Computed values

LAK on r²SCAN+rVV10 geometries run on 2H-MoTe2 (P63/mmc) with Re on 3.12% of the Mo sites (4.1×10²⁰ cm⁻³), bulk layered crystal, periodic array of neutral dopants, at the undoped r2SCAN+rVV10 lattice, site symmetry mm2, no spin-orbit coupling (remark: not checked against measurements; another form is close in energy, and other methods may prefer it) finished: Re-projected weight of the conduction-band edge = 2.7 %, CBM spin splitting (minority − majority) = 0.009 eV